Simulation summary

DFT (r2SCAN) gives a Ga atom occupying a Si lattice site next to a Mg atom occupying a Si lattice site in quartz (SiO₂) (space group P3₂21) (q = -1) a q_Bader(O) for one atom 3.1 Å from the defect center (higher of 2 distinct values at this distance) of -1.48 e, a Bader effective charge of an individual Si atom at a distance of 3.5 Å from the defect center of 3.25 e, a Bader effective charge of an individual O atom at a distance of 3.5 Å from the defect center of -1.64 e, a Bader effective charge of an individual Si atom at a distance of 3.8 Å from the defect center of 3.25 e, a mean Bader charge per atom for 2 Si atoms lying 3.9 Å from the defect center of 3.25 e and a Bader effective charge of an individual Si atom at a distance of 4.6 Å from the defect center of 3.24 e. r2SCAN on r2SCAN+rVV10 geometries predicts that a surface O atom (bonded to H and 2 Ti; 1.0 Å below the adsorbate-free surface's top heavy atom) beside the adsorbed product of the step O-TiBr3* + H2O → O-TiBr2(OH)* + HBr (earlier: TiBr4 binds at O-H and loses Br as HBr) on hydroxylated (001) surface of anatase TiO₂ with 4.7 terminal OH groups per nm² (adsorbate coverage of 0.78 per nm²) (remark: the real surface's full reconstruction is left out; the product may have lower forms) has a ground-state partial charge on O from Bader analysis of -1.28 e and a net Bader charge of the core-ionized oxygen atom, core-hole charge included of -0.82 e. r2SCAN on r2SCAN+rVV10 geometries predicts that an O atom (in C3H9O3Sn; bonded to C and Sn, and to Zn of the surface) of the adsorbed product of the step O-H* + Sn(OMe)4 → O-Sn(OMe)3* + MeOH on (0001) face of wurtzite-structure ZnO after hydroxylation, carrying 5.6 OH bridges per nm² (adsorbate coverage of 0.92 per nm²) (remark: the slab has an unscreened polarization field; the product may have lower forms) has a ground-state partial charge on O from Bader analysis of -1.22 e, a net Bader charge of the core-ionized oxygen atom, core-hole charge included of -0.73 e and a Bader electrons gained by the adsorbate upon core-hole creation (overestimates the charge transfer) of 0.25. r2SCAN on r2SCAN+rVV10 geometries gives a surface O atom (bonded to 2 Al, and to C of the adsorbate; 0.2 Å above the adsorbate-free surface's top heavy atom) beside intact adsorbed COS on bare α-Al2O3(0001) (coverage 0.73 per nm²) a ground-state partial charge on O from Bader analysis of -1.41 e and a net Bader charge of the core-ionized oxygen atom, core-hole charge included of -0.84 e. DFT (r2SCAN) predicts that an In atom occupying a Hf lattice site next to an interstitial Cu atom in baddeleyite-type HfO₂ (q = +2) has a Bader effective charge of an individual O atom at a distance of 4.1 Å from the defect center of -1.36 e, a Bader effective charge of an individual O atom at a distance of 5.4 Å from the defect center of -1.34 e and a Bader effective charge of an individual O atom at a distance of 5.7 Å from the defect center of -1.34 e. r2SCAN on r2SCAN+rVV10 geometries predicts that an O atom (in C9H21O3Ti; bonded to C and Ti; one of 2 alike) of reacted Ti(OiPr)4 (split into C9H21O3Ti (on Mo and O) and C3H7O (on Mo)) on half-monolayer (2×1) phase of O in triply coordinated sites on Mo(110) (adsorbate coverage of 0.55 per nm²) (remark: other products may be lower) has a ground-state partial charge on O from Bader analysis of -1.11 e, a net Bader charge of the core-ionized oxygen atom, core-hole charge included of -0.69 e, a Bader electrons gained by the adsorbate upon core-hole creation (overestimates the charge transfer) of 0.54 and a CLS_max − CLS_min for O 1s over like atoms (initial state) of 0.12 eV. DFT (r2SCAN) gives Ir on Ge's site in rutile GeO2 (space group P42/mnm) (charge -1) a mean Bader charge per atom for 6 O atoms lying 2.0 Å from the defect center of -1.21 e, a mean Bader charge per atom for 2 Ge atoms lying 2.9 Å from the defect center of 2.59 e, a mean Bader charge per atom for 4 O atoms lying 3.3 Å from the defect center of -1.29 e and a mean Bader charge per atom for 3 Ge atoms lying 3.4 Å from the defect center of 2.58 e. r2SCAN on r2SCAN+rVV10 geometries gives an O atom (in a molecule with no bond to the surface; bonded to 3 H; donating 3 H bonds to O) of intact adsorbed H2O on OH/H₂O-terminated AlN(0001) (3:1, one adsorbate on each top Al atom) (adsorbate coverage of 1.00 per nm²) (remark: the slab has an unscreened polarization field; the surface is metastable, as it has a lower form) a ground-state partial charge on O from Bader analysis of -1.32 e, a net Bader charge of the core-ionized oxygen atom, core-hole charge included of -0.78 e and a Bader electrons gained by the adsorbate upon core-hole creation (overestimates the charge transfer) of 0.26. DFT (r2SCAN) predicts that a Ga atom occupying a Zr lattice site next to a Ga atom occupying a Zr lattice site in m-ZrO₂ (charge -2, atom: O with 1 Ga at 1.96 Å and 2 Zr at 2.14 to 2.17 Å, 2.0 Å from the defect) has a ground-state q_Bader(O) of -1.30 e and a Δq_Bader(O) relative to the pristine bulk of 0.06 e. r2SCAN on r2SCAN+rVV10 geometries predicts that an O atom (in CO2; bonded to C) of reacted CO2 (inserted into a surface Si-Si bond) on (NH₂ + H)/Si(100)-(2×1) (one pair per dimer, all NH₂ on one side of the row) (adsorbate coverage of 0.85 per nm²) (remark: other products may be lower; less sure, as electrons probably drifted into a level that the hole pulls down) has a net Bader charge of the core-ionized oxygen atom, core-hole charge included of -0.68 e and a Bader electrons gained by the adsorbate upon core-hole creation (overestimates the charge transfer) of 0.47. DFT (r2SCAN) gives a La atom occupying a Zr lattice site next to an Y atom occupying a Zr lattice site in HfZrO₄ (space group Pc) (polar orthorhombic phase, alternating Hf/Zr (001) layers, charge state 0) a mean Bader charge per atom for 2 O atoms lying 3.2 Å from the defect center of -1.35 e, a Bader effective charge of an individual O atom at a distance of 3.6 Å from the defect center of -1.34 e, a Bader effective charge of an individual O atom at a distance of 3.9 Å from the defect center of -1.36 e, a mean Bader charge per atom for 2 O atoms lying 4.0 Å from the defect center of -1.34 e, a mean Bader charge per atom for 2 O atoms lying 4.2 Å from the defect center of -1.32 e and a Bader effective charge of an individual Hf atom at a distance of 4.7 Å from the defect center of 2.65 e. DFT (r2SCAN) predicts that a Ge atom occupying a La lattice site in A-La₂O₃ (charge -3, atom: O with 3 La at 2.28 to 2.33 Å, 2.5 Å from the defect) has a ground-state q_Bader(O) of -1.34 e and a Δq_Bader(O) relative to the pristine bulk of 0.03 e. r2SCAN on r2SCAN+rVV10 geometries predicts that an O atom (bonded to Ru, and to In of the surface; one of 2 alike) of intact adsorbed RuO4 on bare InP(110) (coverage 0.68 per nm²) (remark: partly dissociated, with a bond stretched by over 18%; at best metastable, as a reacted form is lower) has a ground-state partial charge on O from Bader analysis of -0.82 e and a CLS_max − CLS_min for O 1s over like atoms (initial state) of 0.05 eV. DFT (r2SCAN) gives Al on Ga's site next to Ge on Ga's site in β-Ga2O3 (space group C2/m) (charge +1, on the Ga site with 6 O at 1.94 to 2.07 Å and the Ga site with 4 O at 1.84 to 1.87 Å) a Bader effective charge of an individual O atom at a distance of 0.8 Å from the defect center of -1.37 e, a q_Bader(O) at 2.2 Å from the defect centre (mean of 2 atoms, lower-valued of 2 distinct sets there) of -1.39 e, a q_Bader(O) for one atom 2.2 Å from the defect center (higher of 2 distinct values at this distance) of -1.29 e, a q_Bader(Ga) for one atom 2.7 Å from the defect center (lower of 2 distinct values at this distance) of 1.91 e, a q_Bader(Ga) for one atom 2.7 Å from the defect center (higher of 2 distinct values at this distance) of 2.00 e and a mean Bader charge per atom for 2 O atoms lying 2.9 Å from the defect center of -1.38 e.